Computed values

MGGAC run on LiNbO3-type MgTiO3 (R3c), +0.75% uniaxial strain along [1-100] finished: hole mass (harmonic mean over directions) = 2.022 m_e
PBEsol run on Al2YCNO (#166) (remark: doubtful: the gap is so narrow that the bands may be inverted) finished: hole mass (harmonic mean over directions) = 0.449 m_e
r2SCAN run on PbBi2O4 (C2/m) finished: hole mass (harmonic mean over directions) = 0.660 m_e
PBEsol run on SnOsNbLi (#216) finished: hole mass (harmonic mean over directions) = 0.492 m_e, shear modulus (Hill average) = 81.11 GPa, Young's modulus (Hill average) = 211.7 GPa, elastic constant C11 = 253.6 GPa, elastic constant C12 = 144.7 GPa
PBEsol run on SnAl2ZnN4 (#121) finished: hole mass (harmonic mean over directions) = 0.430 m_e, shear modulus (Hill average) = 88.83 GPa, Young's modulus (Hill average) = 227.9 GPa, elastic constant C11 = 239.5 GPa, elastic constant C12 = 142.0 GPa
PBEsol run on Bi2CuAgO4 (P-6m2) finished: hole mass (harmonic mean over directions) = 1.588 m_e, shear modulus (Hill average) = 18.25 GPa, Young's modulus (Hill average) = 51.70 GPa, elastic constant C11 = 130.2 GPa, elastic constant C12 = 67.70 GPa
SCAN+rVV10 run on AlGa3PAs3 (#156), biaxial ε∥ = -1%, (10-10) plane finished: hole mass (harmonic mean over directions) = 0.194 m_e
LAK run on R-Nb2O5, biaxial ε∥ = +1%, (010) plane finished: hole mass (harmonic mean over directions) = 1.972 m_e
HSE06 run on beta-tridymite SiO2, under +1.2% shear between [1-100] and [0001] (remark: doubtful) finished: hole mass (harmonic mean over directions) = 1.410 m_e
SCAN run on Pb3Sn3Se5Te (#99) finished: hole mass (harmonic mean over directions) = 0.233 m_e
PBEsol run on Ca4MgCdP2As2 (Cm) finished: hole mass (harmonic mean over directions) = 0.540 m_e
SOGGA run on SnNa2MgS4 (#111) (remark: doubtful) finished: hole mass (harmonic mean over directions) = 1.627 m_e
r2SCAN run on H2CdF4 (#12), at p = 7.5 GPa finished: hole mass (harmonic mean over directions) = 2.816 m_e
LDA run on Zn2Pb2SSe2Te (Amm2) (remark: doubtful) finished: hole mass (harmonic mean over directions) = 0.466 m_e
PBEsol run on In2SeS (P2/m) finished: hole mass (harmonic mean over directions) = 0.278 m_e, shear modulus (Hill average) = 20.57 GPa, Young's modulus (Hill average) = 51.47 GPa, Poisson's ratio (Hill average) = 0.251, longitudinal speed of sound in a polycrystal = 3.251 km/s
PBEsol run on ScCs2I5 (#123) (remark: doubtful) finished: hole mass (harmonic mean over directions) = 0.783 m_e